Simulation summary

crystal	symmetry	functional	result
Pd5Ni	P4/mmm	EAM (force field)	elastic constant C44 72.95 GPa; Poisson's ratio (Hill average) 0.375; longitudinal speed of sound in a polycrystal 4.636 km/s; transverse speed of sound in a polycrystal 2.073 km/s; elastic Debye temperature 287.3 K
MgSc2CSb	P4/mmm	SevenNet-0 (machine-learned potential)	elastic constant C44 34.53 GPa; Poisson's ratio (Hill average) 0.325; longitudinal speed of sound in a polycrystal 5.581 km/s; transverse speed of sound in a polycrystal 2.840 km/s; elastic Debye temperature 360.1 K
TiTe4	P4/mcc	PET-OMAD-S (machine-learned potential)	elastic constant C44 14.06 GPa; Poisson's ratio (Hill average) 0.220; longitudinal speed of sound in a polycrystal 3.211 km/s; transverse speed of sound in a polycrystal 1.924 km/s; elastic Debye temperature 207.6 K
In2AlSb3	I-4m2	PET-OMAD-S (machine-learned potential)	elastic constant C44 30.89 GPa; Poisson's ratio (Hill average) 0.283; Vickers hardness (empirical estimate) 3.513 GPa; longitudinal speed of sound in a polycrystal 3.817 km/s; transverse speed of sound in a polycrystal 2.100 km/s; elastic Debye temperature 218.1 K
LiCdSb	P6_3mc	PET-OMat-S+D3(BJ) (machine-learned potential)	elastic constant C44 14.35 GPa; Poisson's ratio (Hill average) 0.379; longitudinal speed of sound in a polycrystal 3.154 km/s; transverse speed of sound in a polycrystal 1.393 km/s; elastic Debye temperature 164.0 K
Y4Ga2O	I4/mmm	DFT (PBEsol)	elastic constant C44 32.84 GPa; Poisson's ratio (Hill average) 0.255; longitudinal speed of sound in a polycrystal 5.071 km/s; transverse speed of sound in a polycrystal 2.908 km/s; elastic Debye temperature 341.6 K
MgTaNi2	P4/mmm	PET-OMAD-S (machine-learned potential)	elastic constant C44 55.91 GPa; Poisson's ratio (Hill average) 0.295; longitudinal speed of sound in a polycrystal 4.300 km/s; transverse speed of sound in a polycrystal 2.317 km/s; elastic Debye temperature 315.8 K
SrAl2P2	P6_3/mmc	DFT (PBEsol)	elastic constant C44 41.47 GPa; Poisson's ratio (Hill average) 0.229; longitudinal speed of sound in a polycrystal 6.509 km/s; transverse speed of sound in a polycrystal 3.858 km/s; elastic Debye temperature 451.4 K